First-principles data

Formula & Symmetry & System & Theory & Result \\
\hline
Li2Si3O7 & Pbcm & -0.8% uniaxial strain along [100] & GGA-PBEsol & elastic strain energy 0.202 meV per atom; uniaxial tensile stress (negative in compression) -0.666 GPa \\
KAlTe$_{2}$ & P4$_{2}$/m & +3% biaxial strain in the (001) plane, other dimensions held & MACE-MPA-0+D3(BJ) (machine-learned potential) & elastic strain energy 4.446 meV per atom; avg. in-plane stress (+ = tension) 0.494 GPa \\
Sb$_{2}$Si$_{3}$S$_{9}$ & P6$_{3}$/m & +2% biaxial strain in the (0001) plane, other dimensions held & PET-MAD-S 1.6+D3(BJ) (machine-learned potential) & elastic strain energy 4.141 meV per atom; avg. in-plane stress (+ = tension) 1.233 GPa \\
RbCdInI$_{4}$Br$_{2}$ & C2 & -1.5% biaxial strain in the (001) plane & PET-MAD-S 1.6 (machine-learned potential) & elastic strain energy 1.653 meV per atom; avg. in-plane stress (+ = tension) -0.422 GPa \\
Sr3Ga3Ge2TaO14 & P321 & +2% biaxial strain in the (0001) plane & r2SCAN+D3(BJ) & elastic strain energy 5.348 meV per atom; avg. in-plane stress (+ = tension) 3.094 GPa \\
HgInTeI & P3m1 & -1.6% biaxial strain in the (0001) plane & optB88-vdW & elastic strain energy 2.534 meV per atom; avg. in-plane stress (+ = tension) -0.723 GPa \\
Ga4AlBAs6 & P3m1 & +2% biaxial strain in the (11-20) plane & SevenNet-0 (machine-learned potential) & elastic strain energy 6.057 meV per atom; avg. in-plane stress (+ = tension) 2.211 GPa \\
Pb$_{2}$SnS$_{3}$ & Pmmn & +1% biaxial strain in the (001) plane & GGA-PBEsol & elastic strain energy 2.309 meV per atom; avg. in-plane stress (+ = tension) 1.491 GPa \\
AgTeS2 & Pmn21 & -1% biaxial strain in the (010) plane & r²SCAN & elastic strain energy 0.747 meV per atom; avg. in-plane stress (+ = tension) -0.478 GPa \\
BaVNiP$_{2}$ & I$\bar{4}$m2 & +2% biaxial strain in the (001) plane & GGA-PBEsol & elastic strain energy 6.737 meV per atom; avg. in-plane stress (+ = tension) 2.967 GPa \\
Sn$_{4}$SO$_{7}$ & R3 & +1.5% shear strain between [0001] and [1-100] & PET-OMat-S+D3(BJ) (machine-learned potential) & elastic strain energy 0.679 meV per atom; tangential stress 1.182 GPa \\
Mg$_{6}$Zn$_{3}$HgS$_{2}$Te$_{8}$ & Cm & +2% biaxial strain in the (100) plane, other dimensions held & GGA-PBEsol & elastic strain energy 6.628 meV per atom; avg. in-plane stress (+ = tension) 1.711 GPa \\